Simulation summary

[GGA-PBEsol] AsSeCl, neutral Se-on-Cl antisite in a sheet, 36-atom cell (remark: doubtful): work function φ = 5.90 eV